AgBCuGaS4 (P222_1), phosphorus atom occupying a sulfur lattice site (PS) | r2SCAN+rVV10, against HSE06's band edges | depth of the defect's deepest level from the nearer band edge 0.49 eV | EA − EV 0.49 eV | classical capture barrier height in the configuration coordinate diagram 9.07 eV
AgCl6Cs2Y (Fm-3m) | an optimally tuned hybrid (PBE-based) | tuned SR EXX fraction 45.3 % | mean-square spread of the Wannier orbital chosen for optimal tuning 1.70 Å²
Co3Ge5Sb2O20 (Cmm2) | r2SCAN+U | magnetic moment 0.0 μ_B/atom
C2TeY2 (Pnma), (112)-oriented surface | r2SCAN+rVV10 | vacuum work function 2.5 eV
IrMg24N15 (R-3), (40-41)-oriented surface | DFT-r2SCAN | ionization potential (IP) 3.0 eV
O5SbV (P2_1) | r2SCAN+U+rVV10 | bulk modulus 38 GPa
Ba15N32Ti16 (P4mm) | DFT-r2SCAN | E_f -1.5 eV/atom
Hf3KN4 (P6_3/mmc) | r2SCAN+rVV10 | density 9.90 g/cc | energy above the lowest-energy combination of other phases 66 meV/atom | atomization energy per atom 6.72 eV/atom | Fermi-level density of states 0.13 per eV per atom
Mg6Rh (Cmcm), neutral rhodium vacancy (VRh), Rh-rich | DFT-r2SCAN | E_f 2.1 eV
MoSiAs (Pnma) | DFT (LDA) | theoretical bandgap 0.0 eV
Ni2SbTaTe2 (P2_1/m) | r2SCAN+rVV10 | exfoliation energy (E_exf) 29.1 meV/Å² | exfoliation energy excluding the vdW contribution 10.2 meV/Å²
Co6LiNi4 (P-3m1) | DFT-r2SCAN | E_f 0.0 eV/atom
CsLa4O28Ta5W3 (P1) | DFT-r2SCAN | dominant facet family's share of the equilibrium crystal shape (ECS) area 75 %
C12Hf23MgN12 (Pm) | DFT-r2SCAN | E_f -1.5 eV/atom
HfOsRe3Y (P6_3mc), (20-21)-oriented surface | DFT-r2SCAN | surface energy σ 2.7 J/m^2
In14MgO24Tc (P1) | DFT-r2SCAN | shear modulus μ 66 GPa | Young's modulus (Y) 174 GPa